Formula  Space group  Case  Functional  Remark  Result
α-Al2O3  R-3c  As on O's site, neutral, 1 unpaired electron, 1e20 defects/cm³, averaged over directions  PBEsol (partly with r²SCAN force constants) + T-matrix and Boltzmann transport  the same calculation in r2SCAN missed its lab check; leaves out scattering by the defect's spin or reorientation  lattice thermal conductivity at 200 K 37.3 W/(m K); lattice thermal conductivity at 400 K 18.6 W/(m K); lattice thermal conductivity at 600 K 13.0 W/(m K)
a free-standing (010) film of 6 cation layers cut from antipolar orthorhombic (Pbca) Hf0.5Zr0.5O2  -  indexed on a 10.0 × 5.2 × 5.1 Å cell, Hf and Zr in alternate planes, at +3% biaxial strain, bare  r²SCAN+rVV10  not checked against measurements; it may have no barrier to the lower form; only metastable  energy above the lowest structure found for this film 53 meV per cation; magnitude of the difference between its faces' vacuum levels 0.04 eV
vacancy-compensated Si-doped rocksalt ZnO (Si on 2.08% and vacancies on 2.08% of all cation sites)  -  stress-free, one quasi-random Zn46SiO48 cell  PBEsol  the same calculation in r2SCAN+rVV10 missed its lab check  energy relative to the wurtzite phase 189.1 meV per formula unit
Al(CH3)2Br adsorbed on Al-terminated D023-ZrAl3(110)  -  -  RPBE//rev-vdW-DF2  the same calculation in rev-vdW-DF2 missed its lab check on binding energies; some starts fell apart, so it may be short-lived  harmonic free energy of adsorption at 10 Pa (200 °C) 0.74 eV; harmonic free energy of adsorption at 10 Pa (300 °C) 1.01 eV; harmonic free energy of adsorption at 10 Pa (400 °C) 1.29 eV